Calculated properties

- MnP-type PdSi in Pnma: DFT (PBE) longest distance from Si to its first shell of neighbours 2.776 Å
- Ni4GeSi3 in Pm, +0.8% (001) biaxial strain: DFT (PBE) longest distance from Si to its first shell of neighbours 2.768 Å, strain normal to the (001) plane -0.849 %
- Pt4SiGe3 in Pm, -1.2% (001) biaxial strain: DFT (PBE) longest distance from Si to its first shell of neighbours 2.565 Å, strain normal to the (001) plane 2.028 %
- Ti4AlSi3 in Pm, -2.4% (010) biaxial strain: DFT (r2SCAN) longest distance from Si to its first shell of neighbours 2.729 Å, strain normal to the (010) plane 1.810 %
- NbMoPt4Si6 in Pm, uniaxially strained by -1.5% along [010]: DFT (PBEsol) longest distance from Si to its first shell of neighbours 2.713 Å, mean transverse strain 0.515 %
- PdPt3Ge2Si2 in Pm, +1.2% biaxial strain in the (001) plane: DFT (PBE) longest distance from Si to its first shell of neighbours 3.014 Å, strain normal to the (001) plane -1.213 %
- Si2CO6 in C222, at a pressure of 7.5 GPa: DFT (PBEsol) longest distance from Si to its first shell of neighbours 1.600 Å, change in volume -4.367 %
- Sn2Si3Ge5 in Imm2: DFT (r2SCAN) longest distance from Si to its first shell of neighbours 2.444 Å
- SnSi5 in C2/m, -1.5% (100) biaxial strain: DFT-LDA longest distance from Si to its first shell of neighbours 2.561 Å, strain normal to the (100) plane 0.984 %
- B27 titanium monosilicide, +2.4% (100) biaxial strain: DFT (PBE) longest distance from Si to its first shell of neighbours 2.768 Å, strain normal to the (100) plane -1.980 %
- GeSiO4 in Cmmm, at a pressure of 2 GPa: DFT (PBE) longest distance from Si to its first shell of neighbours 1.812 Å, change in volume -0.849 %
- W2Si3Ge in Amm2: DFT (r2SCAN) longest distance from Si to its first shell of neighbours 2.697 Å